formula	case	theory	remark	result
a-InGaZnO4 (cooling rate 270 K/ps)	O atom (bonded to 1 In and 2 Ga at 1.80 to 2.24 Å), non-defective cell, melt-quench realization 2	LAK on r²SCAN geometries	such values missed their lab check; a learned potential made the glass	C_Q(¹⁷O) 4.77 MHz
amorphous In-Ga-Zn oxide (In:Ga:Zn = 1:1:2)	O atom (bonded to 3 In and 1 Zn; 3.00 Å from the defect) at an O vacancy (charge 0; the missing O was bonded to 3 In and 1 Zn; nearest metals In at 1.8 Å, Zn at 1.8 Å, In at 2.2 Å, In at 2.9 Å and Zn at 3.7 Å)	LAK on r²SCAN geometries	such values missed their lab check; a learned potential made the glass	C_Q(¹⁷O) -1.53 MHz
a-InGaZnO (In:Ga:Zn = 2:3:1)	O atom (bonded to 1 In and 2 Ga; 2.53 Å from the defect) at interstitial H (charge -1; as a hydroxyl; nearest metals Ga at 2.5 Å, Ga at 2.6 Å, Ga at 2.6 Å, In at 2.9 Å and In at 2.9 Å)	HSE06 on r²SCAN geometries	such values missed their lab check; a learned potential made the glass; it may ionize in a larger cell; metals trap two of the electrons, and in HSE06 such forms are almost never as stable as charge +1	C_Q(¹⁷O) 4.86 MHz
gallium zinc oxide (amorphous, 1 Ga per 1 Zn)	O atom (of a hydroxyl; neighbours Ga at 1.91 Å (which has 5 O), Zn at 1.97 Å (3 O); H at 0.970 Å; 0.97 Å from the defect) at interstitial H (charge -1; as a hydroxyl; nearest metals Ga at 2.4 Å, Zn at 2.4 Å, Zn at 2.7 Å, Zn at 3.1 Å and Zn at 3.2 Å)	LAK on r²SCAN geometries	such values missed their lab check; a learned potential made the glass; metals trap two of the electrons, and in HSE06 such forms are almost never as stable as charge +1; includes a lasting rearrangement of the glass; the sign means little, as η is near 1	C_Q(¹⁷O) 6.83 MHz; quadrupole asymmetry parameter η 0.99